Calculated properties

We ran DFT (LDA) on the (010) face of NiAuSn₈ (C222) (film thickness 11.4 Å) and found that its mean nearest-neighbour distance is 2.657 Å, its slab thickness between the outermost nuclei is 8.425 Å and its minimum atomic pair distance r_min is 2.576 Å.
We ran DFT (PBEsol) on the (0001) face of Ir₃Pt (P6₃/mmc) (film thickness 4.5 Å) and found that its mean nearest-neighbour distance is 2.649 Å, its slab thickness between the outermost nuclei is 2.402 Å and its minimum atomic pair distance r_min is 2.624 Å.
We ran DFT (PBE) on the (001) face of PdSn₄ (Ccce) (film thickness 9.8 Å) and found that its mean nearest-neighbour distance is 2.726 Å, its slab thickness between the outermost nuclei is 8.430 Å and its minimum atomic pair distance r_min is 2.683 Å.
We ran PBE+D3(BJ) on an ultrathin sheet of TiSnS₂Se₂ (P2/m) (1 layer thick) and found that its mean nearest-neighbour distance is 2.526 Å, its z_max − z_min of the atomic positions is 3.279 Å, its lattice parameter along the a axis is 3.523 Å and its b lattice parameter is 6.424 Å.
We ran DFT (PBE) on the (0001) face of A-type La₂O₃ (film thickness 12.4 Å) and found that its mean nearest-neighbour distance is 2.440 Å, its slab thickness between the outermost nuclei is 10.49 Å and its minimum atomic pair distance r_min is 2.360 Å.
When the (112̄0) face of In₄GaSb₅ (R3m) (film thickness 7.0 Å) is calculated with DFT (PBE), the mean nearest-neighbour distance is 2.813 Å, the slab thickness between the outermost nuclei is 5.262 Å and the minimum atomic pair distance r_min is 2.666 Å.
When an ultrathin sheet of In₂GaAlSe₆ (Cm) (1 layer thick) is calculated with PBE+D3(BJ), the mean nearest-neighbour distance is 2.495 Å, the z_max − z_min of the atomic positions is 3.785 Å, the lattice parameter along the a axis is 3.821 Å and the b lattice parameter is 11.51 Å.
When the (110) face of B3 ZnO (film thickness 6.4 Å) is calculated with DFT (PBEsol), the mean nearest-neighbour distance is 1.903 Å, the slab thickness between the outermost nuclei is 4.879 Å and the minimum atomic pair distance r_min is 1.858 Å.
When the (010) face of CrNiTe₂ (Imm2) (film thickness 11.4 Å) is calculated with DFT (PBE), the mean nearest-neighbour distance is 2.626 Å, the slab thickness between the outermost nuclei is 11.13 Å and the minimum atomic pair distance r_min is 2.580 Å.
When the (112̄0) face of MgCd₂Te₃ (P3m1) (film thickness 4.6 Å) is calculated with DFT (PBE), the mean nearest-neighbour distance is 2.761 Å, the slab thickness between the outermost nuclei is 2.847 Å and the minimum atomic pair distance r_min is 2.738 Å.
When the (001) face of FeSi-type RuGe (film thickness 7.2 Å) is calculated with DFT (LDA), the mean nearest-neighbour distance is 2.442 Å, the slab thickness between the outermost nuclei is 5.691 Å and the minimum atomic pair distance r_min is 2.434 Å.
When the (001) face of B27 TiSi (film thickness 7.4 Å) is calculated with DFT (LDA), the mean nearest-neighbour distance is 2.419 Å, the slab thickness between the outermost nuclei is 6.503 Å and the minimum atomic pair distance r_min is 2.332 Å.
When the (101̄0) face of wurtzite AlSb (film thickness 7.5 Å) is calculated with DFT (PBEsol), the mean nearest-neighbour distance is 2.632 Å, the slab thickness between the outermost nuclei is 5.615 Å and the minimum atomic pair distance r_min is 2.593 Å.
We ran DFT (PBEsol) on the (010) face of TiCoNi₂Al₂ (Amm2) (film thickness 6.2 Å) and found that its mean nearest-neighbour distance is 2.431 Å, its slab thickness between the outermost nuclei is 4.356 Å and its minimum atomic pair distance r_min is 2.362 Å.
When the (110) face of NiSiAs (F4̄3m) (film thickness 5.9 Å) is calculated with DFT (LDA), the mean nearest-neighbour distance is 2.325 Å, the slab thickness between the outermost nuclei is 4.030 Å and the minimum atomic pair distance r_min is 2.235 Å.
When the (001) face of ZrGeO₄ (I4₁/a) (film thickness 5.3 Å) is calculated with DFT (PBEsol), the mean nearest-neighbour distance is 1.834 Å, the slab thickness between the outermost nuclei is 4.369 Å and the minimum atomic pair distance r_min is 1.785 Å.